{"compound": "bare Si(100), with buckled dimers (p(2×2))", "system": "band of the symmetric C-H stretch of CH3 bonded to N (the higher in wavenumber of 2 such; one mode per cell) at the reacting site after the step Hf(NEtMe)4 → Hf(NEtMe)3* + NEtMe*, 1.2 nm² cell", "method": "PBEsol", "remark": "the product may have lower forms", "average interatomic distance in the bonds that stretch [Å]": 1.108}
{"compound": "non-polar orthorhombic Hf0.5Zr0.5O2 (space group Pbcn) doped with 3.12 cat.% Ce", "system": "no applied stress, one SQS realization with cell contents Zr16Hf15CeO64", "method": "r2SCAN+rVV10", "mean atomic charge of Ce from Bader analysis [e]": 2.43, "mean atomic charge of Hf from Bader analysis [e]": 2.74, "mean atomic charge of Zr from Bader analysis [e]": 2.70, "mean atomic charge of O from Bader analysis [e]": -1.35}
{"compound": "the reaction CH2CCH* → CHCCH* + H* on W(110)", "method": "rev-vdW-DF2", "remark": "this method missed its lab check", "activation energy from the adsorbed reactant [eV]": 0.92}
{"compound": "Ir", "space_group": "Fm-3m", "system": "dissolved Fe", "method": "RPBE on r2SCAN geometries", "remark": "the same calculation in r2SCAN missed its lab check on differences between solutes", "activation energy for vacancy-mediated diffusion at equilibrium, referenced to the most stable site [eV]": 3.78}
{"compound": "orthorhombic ScCuSi", "space_group": "Pnma", "system": "relaxed using the r2SCAN functional, b the shortest axis and c the longest", "method": "PBEsol + Boltzmann transport with a constant mean free path", "remark": "the same calculation in r2SCAN missed its lab check", "weak-field ordinary Hall coefficient at 295 K with the magnetic field along the a axis [×10⁻¹⁰ m³/C]": 3.89, "ordinary Hall effect (OHE) coefficient in a weak b-axis magnetic field at 295 K (negative for electrons) [×10⁻¹⁰ m³/C]": -1.75, "initial slope dρ_H/dB of the ordinary Hall resistivity at 295 K for B ∥ c (negative if electron-like) [×10⁻¹⁰ m³/C]": 12.0, "direction-averaged ordinary low-field Hall coefficient RH at 295 K (negative for electrons) [×10⁻¹⁰ m³/C]": 4.70}
{"compound": "N occupying the oxygen site in amorphous 1:1:2 In-Ga-Zn oxide", "system": "at an O site with original Zn–O bonds of 1.97 and 2.07 Å and In–O bonds of 2.13 and 2.29 Å", "method": "HSE06", "remark": "a learned potential made the glass; not checked against measurements, and a related check on crystals missed; one site in one model", "ΔE for filling V_O with ½N2 (q = 0 → -1, EF = E_CBM, negative if favorable) [eV]": 0.43, "ΔE for filling V_O with ½N2 (q = +2 → -1, EF = E_CBM, negative if favorable) [eV]": -0.47}
{"compound": "GaMe3 adsorbed on bare bixbyite Y2O3(111)", "system": "coverage 0.52 per nm², intact", "method": "ωB97M-V//r2SCAN+rVV10", "remark": "not checked against measurements", "adsorption energy, defined as E(adsorbate/surface) − E(surface) − E(free adsorbate) [eV]": -2.19}
{"compound": "amorphous oxide of In and Ga in the atomic ratio 1:1", "system": "In atom (bonded to 7 O at 2.19 to 2.37 Å), defect-free quenched configuration #4", "method": "HSE06 on r2SCAN geometries", "remark": "such values missed their lab check, which had only other elements; a learned potential made the glass", "¹¹⁵In quadrupolar coupling constant C_Q [MHz]": 115}
{"compound": "gas-phase dissociation Si(NH2)(OMe)⁺ → Si(OMe)⁺ + NH2", "method": "ωB97M-V//ωB97X-D3(BJ)", "remark": "not checked against measurements", "reaction energy for dissociation at 0 K [eV]": 2.15}
{"compound": "gas-phase dissociative electron attachment e⁻ + Ni(OH)(Me-amd) → Ni(Me-amd) + OH⁻", "system": "Me-amd: N,N'-dimethylacetamidinato", "method": "r2SCAN-D4//ωB97X-D3(BJ)", "remark": "not checked against measurements", "0 K thermochemical threshold energy [eV]": 2.50}
{"compound": "gas-phase EI fragmentation pathway AlH(AsH3) + e⁻ → [AlH]⁺ + AsH3 + 2e⁻", "method": "B2GP-PLYP-D3(BJ)//ωB97X-D3(BJ)", "remark": "not checked against measurements; the neutral has a lower form", "0 K thermochemical threshold energy [eV]": 8.31}
{"compound": "tetragonal (P42/nmc) ZrO2 with Nd on 6.25% of the cation sites and compensating vacancies on 1.56% of the O sites", "system": "clamped to the polar phase's (111) plane at 0% biaxial strain, in its own lowest orientation, one quasi-random Zr30Nd2O63 cell", "method": "r2SCAN+rVV10", "remark": "the tetragonal cell is distorted, and is tetragonal only on average", "Nd effective coordination number": 7.9, "mean bond length of neodymium atoms [Å]": 2.398, "Zr effective coordination number": 6.6, "mean bond length of zirconium atoms [Å]": 2.150, "O effective coordination number": 3.4, "mean bond length of oxygen atoms [Å]": 2.161}